[r2SCAN] AgCuGa₂O₄ (P6̄m2), pressurized to 1.5 GPa: computed energy band gap = 0.64 eV
[AM05] Zr₂RuZn (P4/mmm), cell parameters taken from Ti₂RuZn: computed energy band gap = 0.00 eV